Simulation summary

At the SevenNet-l3i5+D3(BJ) (machine-learned potential) level, In6GaP7 (#146) (remark: without LO-TO splitting) shows a top zone-centre optical mode of 334 cm-1.
At the SevenNet-0 (machine-learned potential) level, CuCrTe2 (R-3m) (at 2 GPa) shows an average volume per atom of 25.3 A^3/atom.
At the PBEsol level, CsKSe (#129) shows an average volume per atom of 38.5 A^3/atom.
According to RPA@PBEsol, Fe2Co2Al (#166) (remark: doubtful: it includes the strain energy of another functional's geometry) has a ΔHf of -0.22 eV/atom.